Calculated properties

monoclinic ordered Si2.5Ge1.5C (Cm) was studied in PET-OMat-S (machine-learned potential), where its θD from elastic constants equals 551.0 K. Within DFT (r2SCAN), tetragonal ZnTl2SnAs4 (I-42m) is found to have a density of 6.647 g/cm^3, a mean nearest-neighbor separation of 2.557 angstrom, a length of lattice vector a of 6.046 angstrom, a lattice constant c of 12.20 angstrom and a mean bond length between the As site and its 4 nearest neighbours of 2.628 angstrom. Within PET-OMat-S+D3(BJ) (machine-learned potential), tetragonal Al3AsSb2 (I-4m2) (+3% uniaxial strain along [001]) is found to have a V/N of 27.2 Å3/atom. monoclinic ordered Rb0.25K0.5Na0.25Br (P2/m) was studied in rSCAN, where its V/N equals 35.1 Å3/atom.